First-principles data

## [In(C₃H₆NO₃)(H₂O)₄]²⁺ dissolved in water, octahedral, singlet, ligand bound by 1 amine N and 1 carboxyl O, protonated at alcohol O; ligand, in any protonation state: L-serinate
ωB97M-V/SMD//B3LYP-D4 with no outer waters results
intrinsic atomic orbital charge on In: 1.67 e
intrinsic atomic orbital charge on the L-serinate ligand: -0.36 e
mean intrinsic atomic orbital charge per water ligand: 0.17 e
intrinsic atomic orbital charge on the most positive H: 0.447 e

## aqueous [In(C2H4N4)(OH)(H2O)4]²⁺, octahedral, singlet, ligand bound by 1 ring N, protonated at ring N; ligand, in any protonation state: 3-amino-1,2,4-triazole
ωB97M-V/SMD//B3LYP-D4 with no outer waters results
intrinsic atomic orbital charge on In: 1.62 e
intrinsic atomic orbital charge on the 3-amino-1,2,4-triazole ligand: 0.32 e
mean intrinsic atomic orbital charge per water ligand: 0.16 e
intrinsic atomic orbital charge on the hydroxide ligand: -0.59 e
intrinsic atomic orbital charge on the most positive H: 0.442 e

## aqueous [In(H2P2O7)(H2O)5]⁺, octahedral, singlet, ligand bound by 1 phosphoryl O, protonated at phosphoryl O ×2; ligand, in any protonation state: pyrophosphate
ωB97M-V/SMD//B3LYP-D4 with no outer waters results
intrinsic atomic orbital charge on In: 1.69 e
intrinsic atomic orbital charge on the H2P2O7 ligand: -1.46 e
mean intrinsic atomic orbital charge per water ligand: 0.15 e
intrinsic atomic orbital charge on the most positive H: 0.446 e

## aqueous [In(C2H4NO2)2(H2O)2]⁺, octahedral, singlet, ligand bound by 2 amine N and 2 carboxyl O; ligand, in any protonation state: glycinate
ωB97M-V/SMD//B3LYP-D4 with no outer waters results
intrinsic atomic orbital charge on In: 1.59 e
mean intrinsic atomic orbital charge per glycinate ligand: -0.47 e
mean intrinsic atomic orbital charge per water ligand: 0.17 e
intrinsic atomic orbital charge on the most positive H: 0.442 e

## [In(NH₂OH)(H₂O)₅]3+ in water, octahedral, singlet, ligand bound by 1 O on N, protonated at amine N; ligand, in any protonation state: hydroxylamine
ωB97M-V/SMD//B3LYP-D4 with no outer waters results
intrinsic atomic orbital charge on In: 1.73 e
intrinsic atomic orbital charge on the NH2OH ligand: 0.29 e
mean intrinsic atomic orbital charge per water ligand: 0.20 e
intrinsic atomic orbital charge on the most positive H: 0.451 e

## aqueous [In(C5H7O2)(OH)(H2O)3]⁺, octahedral, singlet, ligand bound by 2 carbonyl O; ligand, in any protonation state: acetylacetonate
ωB97M-V/SMD//B3LYP-D4 with no outer waters results
intrinsic atomic orbital charge on In: 1.61 e
intrinsic atomic orbital charge on the acetylacetonate ligand: -0.48 e
mean intrinsic atomic orbital charge per water ligand: 0.16 e
intrinsic atomic orbital charge on the hydroxide ligand: -0.61 e
intrinsic atomic orbital charge on the most positive H: 0.438 e

## aqueous [In(C2H3N3)(OH)(H2O)4]²⁺, octahedral, singlet, ligand bound by 1 ring N, protonated at ring N; ligand, in any protonation state: 1,2,4-triazole
ωB97M-V/SMD//B3LYP-D4 with no outer waters results
intrinsic atomic orbital charge on In: 1.63 e
intrinsic atomic orbital charge on the 1,2,4-triazole ligand: 0.33 e
mean intrinsic atomic orbital charge per water ligand: 0.16 e
intrinsic atomic orbital charge on the hydroxide ligand: -0.61 e
intrinsic atomic orbital charge on the most positive H: 0.442 e

## In(CH₃N₅)(OH)₂(H₂O)₃⁺ (aq), distorted octahedral, singlet, ligand bound by 1 ring N, protonated at ring N; ligand, in any protonation state: 5-aminotetrazolate
ωB97M-V/SMD//B3LYP-D4 with no outer waters results
intrinsic atomic orbital charge on In: 1.57 e
intrinsic atomic orbital charge on the 5-aminotetrazolate ligand: 0.22 e
mean intrinsic atomic orbital charge per water ligand: 0.14 e
mean intrinsic atomic orbital charge per hydroxide ligand: -0.61 e
intrinsic atomic orbital charge on the most positive H: 0.436 e

## [In(C₂H₄N₄)(H₂O)₅]3+ in water, octahedral, singlet, ligand bound by 1 ring N, protonated at ring N; ligand, in any protonation state: 3-amino-1,2,4-triazole
ωB97M-V/SMD//B3LYP-D4 with no outer waters results
intrinsic atomic orbital charge on In: 1.69 e
intrinsic atomic orbital charge on the 3-amino-1,2,4-triazole ligand: 0.38 e
mean intrinsic atomic orbital charge per water ligand: 0.19 e
intrinsic atomic orbital charge on the most positive H: 0.450 e

## [In(C₂O₄)₂(H₂O)₂]- in aqueous media, distorted octahedral, singlet, ligand bound by 4 carboxyl O; ligand, in any protonation state: oxalate
ωB97M-V/SMD//B3LYP-D4 with no outer waters results
intrinsic atomic orbital charge on In: 1.63 e
mean intrinsic atomic orbital charge per oxalate ligand: -1.49 e
mean intrinsic atomic orbital charge per water ligand: 0.17 e
intrinsic atomic orbital charge on the most positive H: 0.442 e

## [InBr(H₂O)₅]²⁺ dissolved in water, octahedral, S = 0
ωB97M-V/SMD//B3LYP-D4 with no outer waters results
intrinsic atomic orbital charge on In: 1.52 e
intrinsic atomic orbital charge on the Br ligand: -0.44 e
mean intrinsic atomic orbital charge per water ligand: 0.19 e
intrinsic atomic orbital charge on the most positive H: 0.446 e

## aqueous [In(HO2)(OH)(H2O)4]⁺, octahedral, singlet, ligand bound by 1 O, protonated at O; ligand, in any protonation state: peroxide
ωB97M-V/SMD//B3LYP-D4 with no outer waters results
intrinsic atomic orbital charge on In: 1.62 e
intrinsic atomic orbital charge on the HO2 ligand: -0.60 e
mean intrinsic atomic orbital charge per water ligand: 0.15 e
intrinsic atomic orbital charge on the hydroxide ligand: -0.61 e
intrinsic atomic orbital charge on the most positive H: 0.439 e